First-principles data

| formula | symmetry | system | functional | work function [eV] |
|---|---|---|---|---|
| (21-30)-oriented HfZn3 surface | P63/mmc | - | r²SCAN | 4.47 |
| Fe3CoAl4 | Cmmm | (401) surface | r²SCAN | 4.55 |
| FeV2O4 | I41/amd | (110) surface | r²SCAN | 3.44 |
| MnCo2Ga5 | R-3m | (11-23) surface | r²SCAN | 4.47 |